| Formula | Space group | Case | Theory | Result | measured |
|---|---|---|---|---|---|
| Zn3S2Se | P63mc, no. 186 | under 2 GPa | r2SCAN meta-GGA | onset energy of strong light absorption (abs. coeff. 10/μm) 3.974 eV; power reflection coefficient at 589 nm 19.25 %; real refractive index (589 nm) 2.564; extinction coefficient at 589 nm 0.001; real refractive index (193 nm) 2.722; extinction coefficient at 193 nm 1.940 | - |
| Ba2P2O7 | C2/m | - | HSE06 hybrid DFT | onset energy of strong light absorption (abs. coeff. 10/μm) 7.838 eV; power reflection coefficient at 589 nm 5.473 %; real refractive index (589 nm) 1.611; extinction coefficient at 589 nm 0.000; real refractive index (193 nm) 1.774; extinction coefficient at 193 nm 0.000 | - |
| Zn5OTe4 | I-4, no. 82 | - | evGW0@r2SCAN | onset energy of strong light absorption (abs. coeff. 10/μm) 2.730 eV; power reflection coefficient at 589 nm 25.79 %; real refractive index (589 nm) 3.054; extinction coefficient at 589 nm 0.162; real refractive index (193 nm) 2.005; extinction coefficient at 193 nm 2.330 | - |
| BaZrF6 | Fm-3m, no. 225 | -2.25% equibiaxial strain in (110) | TASK | onset energy of strong light absorption (abs. coeff. 10/μm) 9.202 eV; power reflection coefficient at 589 nm 1.924 %; real refractive index (589 nm) 1.322; extinction coefficient at 589 nm 0.000; real refractive index (193 nm) 1.395; extinction coefficient at 193 nm 0.000 | - |
| ZnN6 | C2, no. 5 | under 6 GPa | r2SCAN+D4 | onset energy of strong light absorption (abs. coeff. 10/μm) 3.750 eV; power reflection coefficient at 589 nm 14.86 %; real refractive index (589 nm) 2.255; extinction coefficient at 589 nm 0.000; real refractive index (193 nm) 1.673; extinction coefficient at 193 nm 2.515 | - |
| anatase TiO2 | I41/amd | - | optB88-vdW | onset energy of strong light absorption (abs. coeff. 10/μm) 2.874 eV; power reflection coefficient at 589 nm 25.23 %; real refractive index (589 nm) 3.018; extinction coefficient at 589 nm 0.001; real refractive index (193 nm) 2.372; extinction coefficient at 193 nm 1.269 | refractive index 2.55 (anatase, visible) |
| Ga2Al4P5As | P3m1, no. 156 | ε_biax = -4.5% in the (0001) plane, all other strains zero | DD-RSH-CAM | onset energy of strong light absorption (abs. coeff. 10/μm) 4.085 eV; power reflection coefficient at 589 nm 24.56 %; real refractive index (589 nm) 2.965; extinction coefficient at 589 nm 0.000; real refractive index (193 nm) 2.301; extinction coefficient at 193 nm 3.234 | - |
| InGa6P4Sb3 | Cm, no. 8 | - | r2SCAN+D4 | onset energy of strong light absorption (abs. coeff. 10/μm) 2.006 eV; power reflection coefficient at 589 nm 38.76 %; real refractive index (589 nm) 4.214; extinction coefficient at 589 nm 0.584; real refractive index (193 nm) 1.114; extinction coefficient at 193 nm 2.614 | - |
| BiF3 | P63/mmc, no. 194 | under 10 GPa | DFT-LDA | onset energy of strong light absorption (abs. coeff. 10/μm) 5.439 eV; power reflection coefficient at 589 nm 12.43 %; real refractive index (589 nm) 2.089; extinction coefficient at 589 nm 0.000; real refractive index (193 nm) 2.513; extinction coefficient at 193 nm 1.221 | BiF3 (phase not stated) at ambient pressure: refractive index 1.74 (at 589 nm) |
| 2H-CuAlO2 | - | - | M06-2X | onset energy of strong light absorption (abs. coeff. 10/μm) 7.519 eV; power reflection coefficient at 589 nm 8.852 %; real refractive index (589 nm) 1.847; extinction coefficient at 589 nm 0.000; real refractive index (193 nm) 2.210; extinction coefficient at 193 nm 0.000 | - |
| KRbU2O6 | Fm-3m | - | HLE16 | onset energy of strong light absorption (abs. coeff. 10/μm) 1.681 eV; power reflection coefficient at 589 nm 21.94 %; real refractive index (589 nm) 2.578; extinction coefficient at 589 nm 0.639; real refractive index (193 nm) 0.753; extinction coefficient at 193 nm 0.941 | - |
| Ge2Sn2STe3 | P4mm, no. 99 | - | HSE06 hybrid DFT | onset energy of strong light absorption (abs. coeff. 10/μm) 0.983 eV; power reflection coefficient at 589 nm 66.49 %; real refractive index (589 nm) 4.535; real refractive index (193 nm) 1.161; extinction coefficient at 193 nm 1.923 | - |